Calculated properties

Within transition-state theory on rev-vdW-DF2//r²SCAN+rVV10 (no better than guessing on published processes), the initial uptake of HfCl4 after the inhibitor CF3COOH (100 Pa; a layer with a one-molecule gap in each cell wherever it stays) on bare W(110) versus amorphous Si₃N₄ with surface densities of 4.3 nm⁻² NH₂ and 4.3 nm⁻² NH (under 10 Pa of precursor) (remark: this method missed its lab check on sticking probabilities; first steps on ideal surfaces, not a film's selectivity; one patch of a glass that a learned potential made; the limits are for a further step that takes 1 s or no time; the slab has a lower form; this approach missed its lab check on selectivity; uptake on Si3N4 may be too high; uptake on W(110) is rough) is found to have a lower bound on the uptake rate on W(110) relative to that on Si₃N₄ at 250 °C, as log10 of 4.4, a lower bound on the uptake rate on W(110) relative to that on Si₃N₄ at 350 °C, as log10 of 1.7, an upper limit of the common logarithm of the uptake rate on W(110) divided by that on Si₃N₄, 250 °C of 6.1 and an upper limit of the common logarithm of the uptake rate on W(110) divided by that on Si₃N₄, 350 °C of 5.9.